DFT results

gallium(III) telluride (Ga$_{2}$Te$_{3}$) [C222$_{1}$] by r2SCAN+rVV10 -> G-modulus 21 GPa, Young's modulus 53 GPa
Mg2Zn7InSbTeO16 [C2221] by r2SCAN meta-GGA -> G-modulus 64 GPa, Young's modulus 168 GPa
Bi3Se3S [P21/m] by r2SCAN+rVV10 -> G-modulus 9 GPa, Young's modulus 26 GPa
alluaudite-type NaCdIn$_{2}$(PO$_{4}$)$_{3}$ by r2SCAN+rVV10 -> G-modulus 44 GPa, Young's modulus 113 GPa